Calculated properties

monoclinic ordered Ge0.75Si0.25 (space group C2/m, no. 12), In incorporated on the Si sublattice, +1% biaxial strain in the (11-20) plane, 1/8 doping; LDA; substitution energy: 0.5 eV
rutile TiO2, N incorporated on the O sublattice, -1.2% biaxial strain in the (001) plane, 1/16 doping; r²SCAN (remark: doubtful: it includes the strain energy of another functional's geometry); substitution energy: 5.0 eV
hexagonal MoTaS2Te2 (space group P-6m2, no. 187), Sb incorporated on the Mo sublattice, 1/4 substitution; LDA (remark: doubtful: it includes the strain energy of another functional's geometry); substitution energy: 3.7 eV
rhombohedral indium copper oxide (InCu3O2) (space group R-3m, no. 166), Zn incorporated on the In sublattice, 1/4 substitution; PW91 (remark: doubtful: it includes the strain energy of another functional's geometry); substitution energy: 0.3 eV
monoclinic SnTaS3Se (space group Pm, no. 6), Sb incorporated on the Sn sublattice, 1/4 substitution; r2SCAN+rVV10 (remark: doubtful: it includes the strain energy of another functional's geometry); substitution energy: 0.4 eV
monoclinic ordered Mg0.4Zn0.6O (space group C2/m, no. 12), Cl incorporated on the O sublattice (site 1 of 3), 1/15 substitution; GGA-PBEsol (remark: doubtful: it includes the strain energy of another functional's geometry); substitution energy: 4.3 eV
hexagonal MoWS2Te2 (space group P-6m2, no. 187), P incorporated on the Te sublattice, 1/8 substitution; rev-vdW-DF2; substitution energy: 0.0 eV
trigonal MgSiN2 (space group P3m1, no. 156), C incorporated on the N sublattice (3-fold site), 1/18 substitution; PBE+D3 (remark: doubtful: it includes the strain energy of another functional's geometry); substitution energy: 2.5 eV
orthorhombic PtSi (space group Pnma), Ga substituting for Si, 1 in 16; PET-MAD-S 1.6 (machine-learned potential); substitution energy: -0.3 eV
Ga2AlN3 (space group Cmc21), Hg substituting for Al, 1 in 4; GGA-PBEsol; substitution energy: 7.0 eV
monoclinic PtSn2S2Se4 (space group Cm, no. 8), Cl incorporated on the S sublattice (next to 2 Pt and 1 Sn), 1/6 substitution; PBE+D3(BJ); substitution energy: 0.2 eV
orthorhombic hafnium titanium nitride (HfTiN) (space group Cmmm, no. 65), Fe incorporated on the Ti sublattice, 1/8 substitution; WC (remark: doubtful: it includes the strain energy of another functional's geometry); substitution energy: 2.2 eV